Task: estimate the r2SCAN result for BaMg5Ge2 [Immm].
Answer: interband ε2 (3 eV) 19 and interband ε2 (5 eV) 3.8

Task: estimate the r2SCAN result for orthorhombic TaNb14Pt [Cmmm].
Answer: interband ε2 (3 eV) 18 and interband ε2 (5 eV) 18

Q: What does r2SCAN give for orthorhombic SrAu4Al [Cmcm]?
A: The interband ε2 (0.5 eV) is 96, the interband ε2 (0.75 eV) is 73, the interband ε2 (1 eV) is 60, the interband ε2 (1.25 eV) is 38, the interband ε2 (1.5 eV) is 26 and the interband ε2 (2 eV) is 14.

Task: estimate the r2SCAN result for MgAg6Zn5 [Immm].
Answer: interband ε2 (0.5 eV) 51, interband ε2 (0.75 eV) 12, interband ε2 (1 eV) 4.2, interband ε2 (1.25 eV) 2.1, interband ε2 (1.5 eV) 1.3 and interband ε2 (2 eV) 3.7

Q: What does r2SCAN give for Ca6IrAu [P-31c]?
A: The interband ε2 (0.5 eV) is 66, the interband ε2 (0.75 eV) is 47, the interband ε2 (1 eV) is 31, the interband ε2 (1.25 eV) is 21, the interband ε2 (1.5 eV) is 15 and the interband ε2 (2 eV) is 7.4.

Task: estimate the r2SCAN+rVV10 result for AgGeTeSe [P4mm].
Answer: interband ε2 (0.5 eV) 16, interband ε2 (0.75 eV) 24, interband ε2 (1 eV) 14, interband ε2 (1.25 eV) 8.4, interband ε2 (1.5 eV) 4.4 and interband ε2 (2 eV) 6.3

Q: What does r2SCAN+rVV10 give for monoclinic Sr4AuBi2Sb2 [C2/m]?
A: The interband ε2 (0.5 eV) is 0.32, the interband ε2 (0.75 eV) is 2.5, the interband ε2 (1 eV) is 3.5, the interband ε2 (1.25 eV) is 4.3, the interband ε2 (1.5 eV) is 6.7 and the interband ε2 (2 eV) is 14.

Task: estimate the r2SCAN result for Y2PtIn [P4/mmm].
Answer: interband ε2 (0.5 eV) 25, interband ε2 (0.75 eV) 33, interband ε2 (1 eV) 29, interband ε2 (1.25 eV) 22, interband ε2 (1.5 eV) 16 and interband ε2 (2 eV) 16

Q: What does r2SCAN give for cubic CaAu4Sb [F-43m]?
A: The interband ε2 (3 eV) is 19 and the interband ε2 (5 eV) is 7.0.

Q: What does r2SCAN give for tetragonal Fe2RhPd [P4/mmm]?
A: The interband ε2 (3 eV) is 17 and the interband ε2 (5 eV) is 6.3.

Q: What does r2SCAN give for rhombohedral PrAu3Al7 [R-3c]?
A: The interband ε2 (3 eV) is 22 and the interband ε2 (5 eV) is 6.9.

Q: What does r2SCAN give for monoclinic TlCuScS3 [P21/m]?
A: The interband ε2 (3 eV) is 4.5 and the interband ε2 (5 eV) is 9.8.

Q: What does r2SCAN give for orthorhombic BaMgAg2Ga [Imm2]?
A: The interband ε2 (0.5 eV) is 54, the interband ε2 (0.75 eV) is 45, the interband ε2 (1 eV) is 33, the interband ε2 (1.25 eV) is 33, the interband ε2 (1.5 eV) is 24 and the interband ε2 (2 eV) is 10.

Q: What does r2SCAN give for Ca3Mg2Ag6 [Im-3m]?
A: The interband ε2 (0.5 eV) is 107, the interband ε2 (0.75 eV) is 45, the interband ε2 (1 eV) is 24, the interband ε2 (1.25 eV) is 15, the interband ε2 (1.5 eV) is 9.5 and the interband ε2 (2 eV) is 6.0.

Q: What does r2SCAN give for PdCuSi [P4/nmm]?
A: The interband ε2 (0.5 eV) is 80, the interband ε2 (0.75 eV) is 55, the interband ε2 (1 eV) is 40, the interband ε2 (1.25 eV) is 19, the interband ε2 (1.5 eV) is 14 and the interband ε2 (2 eV) is 11.

Task: estimate the r2SCAN result for monoclinic NiGeTe [P21/c].
Answer: interband ε2 (0.5 eV) 42, interband ε2 (0.75 eV) 33, interband ε2 (1 eV) 28, interband ε2 (1.25 eV) 32, interband ε2 (1.5 eV) 30 and interband ε2 (2 eV) 32